compound & symmetry & system & functional & remark & heat of formation [eV atom⁻¹] & experimental value \\
\hline
monoclinic Al₂GaSb₃ & Cc, No. 9 & - & PET-OMAD-S (machine-learned potential) & - & -0.11 & - \\
β-GaSe & P63/mmc & sheet, 1 layer & r2SCAN & doubtful: it includes the strain energy of another functional's geometry & -0.69 & - \\
trigonal Sn₂CGe & P3m1, No. 156 & - & SCAN & doubtful: it includes the strain energy of another functional's geometry & 0.71 & - \\
tetragonal VFe₂Co & P4/mmm, No. 123 & - & PBEsol & doubtful & -0.07 & - \\
monoclinic Ta₃Nb₄VN₈ & Cm, No. 8 & - & r2SCAN+SOC & doubtful: it includes the strain energy of another functional's geometry & -1.31 & - \\
rhombohedral ordered In₀.₅Ga₀.₅S₀.₅Se₀.₅ & R3m, No. 160 & - & PET-MAD-S 1.6+D3(BJ) (machine-learned potential) & - & -0.69 & - \\
cubic Sc₆In₂CN & Fm3̄m, No. 225 & - & r2SCAN & - & -1.08 & - \\
orthorhombic Ge₂N₂O & Imm2, No. 44 & - & PBE & doubtful & -0.46 & - \\
tetragonal K₂MnV₂O₇ & P4̄2₁m, No. 113 & - & PBEsol & - & -2.27 & - \\
monoclinic WGeSi & C2/m, No. 12 & - & PBEsol & - & -0.22 & - \\
tetragonal ordered SrHf₀.₅Ti₀.₅O₃ & I4/m, No. 87 & - & LDA & - & -3.70 & - \\
orthorhombic ordered NbAs₀.₅P₀.₅ & Imm2, No. 44 & - & PBEsol & doubtful: it includes the strain energy of another functional's geometry & -0.87 & - \\
GaAl3PSbAs2 & Pm & - & PBEsol+D3 & doubtful: it includes the strain energy of another functional's geometry & -0.31 & - \\
MgHgS2 & P4/mmm & - & PBE & - & -0.66 & - \\
monoclinic PtSSe & P2₁/m, No. 11 & two-dimensional crystal, number of layers: 1 & r2SCAN & doubtful: it includes the strain energy of another functional's geometry & -0.44 & - \\
monoclinic HfSnSiGeO₈ & Cm, No. 8 & - & LDA & doubtful: it includes the strain energy of another functional's geometry & -2.64 & - \\
Sb8SeS11 & Pm & - & MACE-MPA-0+D3(BJ) (machine-learned potential) & - & -0.38 & - \\
trigonal Ta₂VC₃ & P3̄m1, No. 164 & - & PBE & - & -0.57 & - \\
trigonal Sn₂Si₄C₃Ge₃ & P3m1, No. 156 & - & RPBE & doubtful: it includes the strain energy of another functional's geometry & 0.45 & - \\
Pt2AuGa3 & C2 & - & RPBE & doubtful: it includes the strain energy of another functional's geometry & -0.39 & - \\
monoclinic ordered K₀.₅Rb₁.₅Pd₃Te₄ & C2, No. 5 & - & MACE-MPA-0 (machine-learned potential) & - & -0.64 & - \\
orthorhombic CoNiB₂ & Pmc2₁, No. 26 & - & PBE & - & -0.31 & - \\
orthorhombic Sb2Se3 & Pnma & sheet, 1 layer & rev-vdW-DF2 & - & -0.15 & - \\
cubic LiPd₂Sn & Fm3̄m, No. 225 & - & PET-OMat-S (machine-learned potential) & - & -0.66 & - \\
monoclinic HfTaNbN₃ & Cm, No. 8 & - & r2SCAN & doubtful: it includes the strain energy of another functional's geometry & -1.46 & - \\
Pt3NiSi4 & Cm & - & r2SCAN & - & -0.64 & - \\
tetragonal ordered ZrGe₀.₅Si₀.₅O₄ & I4̄, No. 82 & - & SevenNet-l3i5 (machine-learned potential) & - & -2.75 & - \\
theta-TaN & - & - & PBE & doubtful: it includes the strain energy of another functional's geometry & -1.15 & TaN (phase not stated): formation enthalpy -58.2 kcal/mol, or -1.26 eV/atom (298 K) \\
2H-CdI₂ & - & - & PBEsol+D3(BJ) & - & -1.02 & formation enthalpy -203 kJ/mol (CdI2 type) \\
SnSiO4 & C2221 & - & MACE-MPA-0+D3(BJ) (machine-learned potential) & - & -2.24 & - \\
Bi2InSb3Te9 & Cm & sheet, 1 layer & PET-OMAD-S+D3(BJ) (machine-learned potential) & - & -0.03 & - \\
Sb2S2BrI & Pmn21 & sheet, 1 layer & r2SCAN+rVV10 & doubtful: it includes the strain energy of another functional's geometry & -0.50 & - \\